Calculated properties

According to DFT-r2SCAN, Mo₆PtGe (Pm3̄) has an optical absorption per unit volume of a small spherical particle in water between 400 and 700 nm of 8.2 μm²/μm³ and an optical absorption per unit volume of a small spherical particle in water between 700 and 1350 nm of 2.8 μm²/μm³.
According to DFT-r2SCAN, Mg₂Au₆ZnAl (P1̄) has an optical absorption per unit volume of a small spherical particle in water between 400 and 700 nm of 18 μm²/μm³ and an optical absorption per unit volume of a small spherical particle in water between 700 and 1350 nm of 2.9 μm²/μm³.
According to DFT-r2SCAN, Pd₅Cu₂Ag (I4/mmm) has an optical absorption per unit volume of a small spherical particle in water between 400 and 700 nm of 20 μm²/μm³ and an optical absorption per unit volume of a small spherical particle in water between 700 and 1350 nm of 4.2 μm²/μm³.
According to r2SCAN+rVV10, BaSbF (P21/m) has an optical absorption per unit volume of a small spherical particle in water between 400 and 700 nm of 24 μm²/μm³ and an optical absorption per unit volume of a small spherical particle in water between 700 and 1350 nm of 3.0 μm²/μm³.
According to DFT-r2SCAN, Sc₂CoAuGa₄ (Amm2) has an optical absorption per unit volume of a small spherical particle in water between 400 and 700 nm of 13 μm²/μm³ and an optical absorption per unit volume of a small spherical particle in water between 700 and 1350 nm of 4.9 μm²/μm³.
According to DFT-r2SCAN, Mg₂In₃Sn₂ (P1̄) has an optical absorption per unit volume of a small spherical particle in water between 400 and 700 nm of 4.7 μm²/μm³ and an optical absorption per unit volume of a small spherical particle in water between 700 and 1350 nm of 1.4 μm²/μm³.
According to r2SCAN+rVV10, TaNi₂Sb₂ (Pnma) has an optical absorption per unit volume of a small spherical particle in water between 400 and 700 nm of 9.4 μm²/μm³ and an optical absorption per unit volume of a small spherical particle in water between 700 and 1350 nm of 5.0 μm²/μm³.
At the DFT-r2SCAN level, TiIr₄Zn₂Sn (P4/mmm) shows an optical absorption per unit volume of a small spherical particle in water between 400 and 700 nm of 9.7 μm²/μm³ and an optical absorption per unit volume of a small spherical particle in water between 700 and 1350 nm of 5.0 μm²/μm³.
According to r2SCAN+rVV10, TaNbW₂S₈ (Pmm2) has an optical absorption per unit volume of a small spherical particle in water between 400 and 700 nm of 2.8 μm²/μm³ and an optical absorption per unit volume of a small spherical particle in water between 700 and 1350 nm of 5.4 μm²/μm³.
According to DFT-r2SCAN, LaAg₂ (Imma) has an optical absorption per unit volume of a small spherical particle in water between 400 and 700 nm of 33 μm²/μm³ and an optical absorption per unit volume of a small spherical particle in water between 700 and 1350 nm of 4.3 μm²/μm³.
According to DFT-r2SCAN, Sr₃Rh₄Zn₄ (I4̄3m) has an optical absorption per unit volume of a small spherical particle in water between 400 and 700 nm of 22 μm²/μm³ and an optical absorption per unit volume of a small spherical particle in water between 700 and 1350 nm of 3.4 μm²/μm³.
At the DFT-r2SCAN level, TaNbVRh (P4mm) shows an optical absorption per unit volume of a small spherical particle in water between 400 and 700 nm of 12 μm²/μm³ and an optical absorption per unit volume of a small spherical particle in water between 700 and 1350 nm of 3.2 μm²/μm³.
At the DFT-r2SCAN level, Ca5MgCu (P4/mmm) shows an optical absorption per unit volume of a small spherical particle in water between 400 and 700 nm of 61 μm²/μm³ and an optical absorption per unit volume of a small spherical particle in water between 700 and 1350 nm of 4.9 μm²/μm³.
According to DFT-r2SCAN, YbB6 (Pm-3m) has an optical absorption per unit volume of a small spherical particle in water between 400 and 700 nm of 5.0 μm²/μm³ and an optical absorption per unit volume of a small spherical particle in water between 700 and 1350 nm of 10 μm²/μm³.
At the r2SCAN+rVV10 level, AgSbTe (C2/m) shows an optical absorption per unit volume of a small spherical particle in water between 400 and 700 nm of 12 μm²/μm³ and an optical absorption per unit volume of a small spherical particle in water between 700 and 1350 nm of 4.1 μm²/μm³.
At the DFT-r2SCAN level, LuPdIn (P-62m) shows an optical absorption per unit volume of a small spherical particle in water between 400 and 700 nm of 19 μm²/μm³ and an optical absorption per unit volume of a small spherical particle in water between 700 and 1350 nm of 5.7 μm²/μm³.
According to DFT-r2SCAN, Ag₅Au₂Ge (Pbam) has an optical absorption per unit volume of a small spherical particle in water between 400 and 700 nm of 22 μm²/μm³ and an optical absorption per unit volume of a small spherical particle in water between 700 and 1350 nm of 2.6 μm²/μm³.
According to DFT-r2SCAN, Pt₂ZrGe (Cmcm) has an optical absorption per unit volume of a small spherical particle in water between 400 and 700 nm of 10 μm²/μm³ and an optical absorption per unit volume of a small spherical particle in water between 700 and 1350 nm of 4.4 μm²/μm³.
At the DFT-r2SCAN level, LaPd₂GeSi (I4mm) shows an optical absorption per unit volume of a small spherical particle in water between 400 and 700 nm of 25 μm²/μm³ and an optical absorption per unit volume of a small spherical particle in water between 700 and 1350 nm of 7.2 μm²/μm³.
According to DFT-r2SCAN, Sc₃RhO (I4/mcm) has an optical absorption per unit volume of a small spherical particle in water between 400 and 700 nm of 15 μm²/μm³ and an optical absorption per unit volume of a small spherical particle in water between 700 and 1350 nm of 9.3 μm²/μm³.
At the DFT-r2SCAN level, Ru₅PdGa₆ (Immm) shows an optical absorption per unit volume of a small spherical particle in water between 400 and 700 nm of 16 μm²/μm³ and an optical absorption per unit volume of a small spherical particle in water between 700 and 1350 nm of 10 μm²/μm³.
At the DFT-r2SCAN level, Ba₂MgAg₆Zn (C2/m) shows an optical absorption per unit volume of a small spherical particle in water between 400 and 700 nm of 37 μm²/μm³ and an optical absorption per unit volume of a small spherical particle in water between 700 and 1350 nm of 4.8 μm²/μm³.
According to DFT-r2SCAN, AgZn (Cm) has an optical absorption per unit volume of a small spherical particle in water between 400 and 700 nm of 15 μm²/μm³ and an optical absorption per unit volume of a small spherical particle in water between 700 and 1350 nm of 2.0 μm²/μm³.
At the DFT-r2SCAN level, Sr₂Cu₄AlSi (P3̄m1) shows an optical absorption per unit volume of a small spherical particle in water between 400 and 700 nm of 32 μm²/μm³ and an optical absorption per unit volume of a small spherical particle in water between 700 and 1350 nm of 5.6 μm²/μm³.